BiSbTi4O11 (Cm) | r²SCAN (remark: doubtful: the cell and its end members may not have kept one structure) | ΔH_mix relative to Bi2Ti4O11 (C2/m) and Sb2Ti4O11 (C2/m) -0.645 meV per atom